Calculated properties

1. solid Ga(C9H15O2)3 (C9H15O2 has SMILES CCCCC(C(C)=O)=C(C)[O-]), hypothetical molecular crystal, P-1, primitive cell containing 2 f.u., structure prototype: the Co analog: rev-vdW-DF2 mean Ga-O bond length 1.969 Å, shortest intermolecular O-H contact 2.33 Å, shortest intermolecular H-H contact 2.14 Å, shortest intermolecular C-C contact 3.33 Å